First-principles data

We ran DFT-PBEsol on AuSrBaAs (space group F-43m) and found that its electron effective mass is 0.12 m_e. We ran DFT-HSE06 on CsMg4PAs2 (space group P4/mmm) (+2% biaxial strain in the (100) plane) and found that its volume is 27 Å³/atom. When In2ScN3 (space group P-3m1) (-0.5% isotropic strain within the (0001) plane) is calculated with DFT-r2SCAN, the lattice constant a is 3.259 Å, the lattice constant c is 7.945 Å, the density is 7.196 g/cm³, the mean distance to the nearest neighbour is 2.290 Å, the shortest distance from Sc to its first shell of neighbours is 2.259 Å and the longest distance from Sc to its first shell of neighbours is 2.259 Å. We ran LMBJ on Hg2SiS4 (space group I-4) and found that its electron effective mass is 0.32 m_e. When AlCd4Ir4B (space group C2/m) is calculated with BEEF-vdW, the density of states within about 0.2 eV of the Fermi level is 0.404 states/eV per atom. When MoNi2Al (space group P4/mmm) is calculated with vdW-DF-C09, the density of states within about 0.2 eV of the Fermi level is 0.855 states/eV per atom and the mean Fermi velocity is 3.460 10⁵ m/s. We ran DFT-HSE06 on MoGe (space group P213) and found that its volume is 15 Å³/atom. When cubic diamond (carbon) is calculated with M06-HF, the calculated smallest direct gap is 12.06 eV. Measurements on C (Fd-3m) find a smallest direct gap of 7.12 eV (diamond, natural diamond, onset of direct absorption, optical absorption). We ran DFT-r2SCAN on GaPdZr (space group Cm) and found that its calculated band gap is 0.0 eV. When AlGa2As3 (space group Cmc21) is calculated with DFT-r2SCAN, the electron effective mass is 0.17 m_e. We ran r2SCAN+D3(BJ) on Ga7InSe6S2 (space group P3m1) (at 1 GPa) (remark: without LO-TO splitting) and found that its highest zone-center phonon is 334 cm-1. When Al2B4As3P3 (space group Cm) is calculated with DFT-HSE06, the mean distance from As to its 3 nearest neighbours is 2.161 Å and the mean distance from P to its 3 nearest neighbours is 2.086 Å. When ordered Ge0.5Si0.5C (space group P-6m2) is calculated with r2SCAN+D3(BJ), the calculated band gap is 1.8 eV. We ran optB88-vdW on AlIn2La (space group P4/mmm) and found that its lowest optical phonon at the zone centre (negative if imaginary) is 63.39 cm⁻¹. We ran DFT-PBEsol on MnRb2F5Br (space group I4mm) and found that its volume is 20 Å³/atom. When Ru4Sr2Ge2AsP (space group Amm2) is calculated with DFT-r2SCAN, the mean distance from As to its 4 nearest neighbours is 2.429 Å. When LaBi2O4Br (space group P4/mmm) is calculated with r2SCAN+D3(BJ), the calculated smallest direct gap is 2.173 eV. We ran DFT-HSE06 on Na2CdCl2Br2 (space group I4/mmm) and found that its calculated band gap is 3.8 eV. We ran DFT-PBEsol on Ru5W (space group P-62m) and found that its resistivity times mean free path, ρλ (along c) is 9.443 10⁻¹⁶ Ω m², its Poisson's ratio (Hill average) is 0.252, its longitudinal speed of sound in a polycrystal is 6.647 km/s, its transverse speed of sound in a polycrystal is 3.830 km/s and its elastic Debye temperature is 529.1 K. We ran DFT-PBEsol on GaHf2Sb3 (space group P-4m2) (at 1.5 GPa) and found that its calculated band gap is 0.0 eV. We ran DFT-PBEsol on Cu2TlRbI4 (space group I222) and found that its hole mass (harmonic mean over directions) is 5.643 m_e and its highest zone-centre vibration of the computed cell is 265.1 cm⁻¹. When BaInO3 (space group Pm-3m) is calculated with DFT-r2SCAN, the lattice constant a is 4.219 Å, the density is 6.639 g/cm³, the mean distance to the nearest neighbour is 2.284 Å and the mean distance from Ba to its 12 nearest neighbours is 2.983 Å. When IrLiK2Br6 (space group P-3m1) is calculated with rev-vdW-DF2, the lowest optical phonon at the zone centre (negative if imaginary) is -25.24 cm⁻¹. We ran HSE12s on PdPtMg2 (space group I4/mmm) and found that its density of states within about 0.2 eV of the Fermi level is 0.215 states/eV per atom and its mean Fermi velocity is 11.02 10⁵ m/s. When Ga3BP4 (space group Cm) is calculated with DFT-r2SCAN, the calculated band gap is 0.9 eV. We ran r2SCAN+D3(BJ) on RbCsTe (space group P4/nmm) (remark: doubtful) and found that its hole mass (harmonic mean over directions) is 2.785 m_e. We ran DD-PBE0 on Zn3BeS2Se2 (space group Cmm2) and found that its calculated smallest direct gap is 3.373 eV. When MgSnAsSb (space group R3m) is calculated with DFT-PBEsol, the elastic constant C44 is 10.48 GPa, the Poisson's ratio (Hill average) is 0.321, the longitudinal speed of sound in a polycrystal is 3.625 km/s, the transverse speed of sound in a polycrystal is 1.860 km/s and the elastic Debye temperature is 198.6 K. When CsHTe3 (space group P21) is calculated with DFT-r2SCAN, the calculated smallest direct gap is 1.421 eV. When Pt7Co (space group I4/mmm) is calculated with DFT-PBEsol, the lowest optical phonon at the zone centre (negative if imaginary) is 82.20 cm⁻¹. When Al4TiIr2 (space group R-3m) is calculated with DFT-HSE06, the volume is 15 Å³/atom. When NbTiCN (space group Pmm2) is calculated with MACE-MPA-0 (machine-learned potential), the bulk modulus is 274 GPa.